DFT results

amorphous InGaZnO₄ cooled from the melt at 270 K/ps, Ga atom (bonded to 4 O; 3.92 Å from the defect) at an O vacancy holding one H (charge -1; as H on metal; the missing O was bonded to 1 In, 1 Ga and 2 Zn; nearest metals Zn at 1.8 Å, In at 2.0 Å, Ga at 2.2 Å, Zn at 2.3 Å and In at 3.4 Å) | HSE06 on r2SCAN geometries (remark: such values missed their lab check; a learned potential made the glass; it may ionize in a larger cell; metals trap two of the electrons, and in HSE06 such forms are almost never as stable as charge +1; includes a lasting rearrangement of the glass; the sign means little, as η is near 1) | quadrupole coupling C_Q of ⁷¹Ga: -15.0 MHz